Simulation summary

r²SCAN molecular dynamics predicts that one impact of a neutral 14.3 eV Xe atom on clean Pt(111) (angle to normal: 45°, impact parameters: 0.97 Å and 1.34 Å (two top-layer Pt atoms), slab temperature: 0 K) (remark: not checked against measurements; one trajectory, not a mean) has a number of the slab's bonds left broken of 0.00.
r²SCAN molecular dynamics gives one impact of a neutral 25 eV Ar atom on structurally rearranged model of a-Si3N4 with F and NH species (incident along the normal, on a line that passes 0.33 Å from H 1.0 Å below the top and 0.78 Å from N 1.8 Å below the top, slab at 0 K) (remark: not checked against measurements; a longer run might end differently; one trajectory, not a mean; a learned potential made the glass) a number of the slab's bonds left broken of 0.00.
r²SCAN molecular dynamics gives one impact of a neutral 14 eV Ar atom on graphite(0001) (incident at 45° from the normal, on a line that passes 2.00 Å from C at the top and 1.01 Å from C at the top, slab at 0 K) (remark: not checked against measurements; one trajectory, not a mean) a number of the slab's bonds left broken of 0.00.
r²SCAN molecular dynamics gives one impact of a neutral 50 eV Ar atom on monolayer MoS2 (incident along the normal, aimed at a point 0.1 Å from the highest atom, which is S, on a line that passes 0.10 Å from S at the top and 1.73 Å from Mo 1.6 Å below the top, slab at 0 K) (remark: not checked against measurements; one trajectory, not a mean) a number of the slab's bonds left broken (between the atoms that remain, after relaxing) of 0.00 and a number of new bonds in the slab (between the atoms that remain, after relaxing) of 0.00.
r²SCAN molecular dynamics gives one impact of a neutral 25 eV F atom on clean W(110) (incident along the normal, on a line that passes 0.87 Å from W at the top and 0.84 Å from W 2.1 Å below the top, slab at 0 K) (remark: not checked against measurements; one trajectory, not a mean) a number of the slab's bonds left broken of 0.00.
r²SCAN molecular dynamics predicts that one impact of a neutral 25 eV Ne atom on clean Cu(111) (normal incidence, aimed 0.1 Å from the topmost Cu atom, impact parameters 0.10 Å to top-layer Cu and 1.36 Å to Cu lying 2.1 Å below the top, slab temperature 0 K) (remark: not checked against measurements; the pseudopotentials make the closest collision's repulsion too low; one trajectory, not a mean) has a number of the slab's bonds left broken of 0.00.
r²SCAN molecular dynamics gives one impact of a neutral 5 eV Cl atom on clean Mo(110) (normal incidence, aimed 0.1 Å from the topmost Mo atom, impact parameters 0.10 Å to top-layer Mo and 1.47 Å to Mo lying 2.1 Å below the top, slab temperature 0 K) (remark: not checked against measurements; an atom too slow to escape was removed all the same; one trajectory, not a mean) a number of the slab's bonds left broken of 0.00.
r²SCAN molecular dynamics predicts that one impact of a neutral 25 eV Ar atom on Si0.5Ge0.5(100)-(2×1), with one Cl on each dimer atom (incident along the normal, on a line that passes 0.53 Å from Cl 2.0 Å above the top and 1.22 Å from Ge at the top, slab at 0 K) (remark: not checked against measurements; one trajectory, not a mean) has a number of the slab's bonds left broken (between the atoms that remain, after relaxing) of 4 and a number of new bonds in the slab (between the atoms that remain, after relaxing) of 9.
r²SCAN molecular dynamics predicts that one impact of a neutral 25 eV Ar atom on dimerized Si(100) (2×1) with a single Cl chemisorbed on every dimer atom (incident along the normal, on a line that passes 0.51 Å from Cl 1.9 Å above the top and 0.27 Å from Si at the top, slab at 0 K) (remark: not checked against measurements; a longer run might end differently; one trajectory, not a mean) has a number of the slab's bonds left broken of 0.00.